- breaking of the Si–O bond in the SiO2 model compound Si(OSiH3)F2-OSiH3 by HF combined with HCl under aqueous conditions, extra explicit H2O: 3, etchant: 1 mol/L, preassociated, mechanism: associative: ωB97M-V/SMD//B3LYP-D4 (remark: this method missed its lab check) Gibbs energy of the product complex relative to the separated reactants (25 °C) 29.6 kJ/mol
- the aqueous cleavage of the Nb-O bond of NbO(OH)2-ONbO(OH)2 (a cluster model of Nb2O5) by H3PO4, 3 further explicit waters, etchant at 1 mol/L, a path on which the metal first binds the new group: PBE0-D3(BJ)/SMD//B3LYP-D4 (remark: this method missed its lab check; includes the metal's uptake of water; the metal may hold too few waters; forms with a further bridge, which can be much lower, were left out) Gibbs energy of the product complex relative to the separated reactants (25 °C) -10.5 kJ/mol
- breaking of the Si-N bond in a cluster model of SiBN, Si(OH)3-NHBH2, by HF with H3O⁺ participation in the aqueous phase, extra explicit H2O: 3, etchant: 1 mol/L, preassociated, mechanism: associative: r²SCAN-D4/SMD//B3LYP-D4 (remark: this method missed its lab check) Gibbs energy of the product complex relative to the separated reactants (25 °C) -47.7 kJ/mol
- the aqueous cleavage of the Ga-O bond of Ga(OH)2(H2O)-OGa(OH)2(H2O) (a cluster model of Ga2O3) by two HF, 3 further explicit waters, etchant at 1 mol/L, its parts already together, a path on which the metal first binds the new group: ωB97M-V/C-PCM//B3LYP-D4 (remark: this method missed its lab check; includes the metal's uptake of water; the metal may hold too few waters; forms with a further bridge, which can be much lower, were left out) Gibbs energy of the product complex relative to the separated reactants (25 °C) -40.8 kJ/mol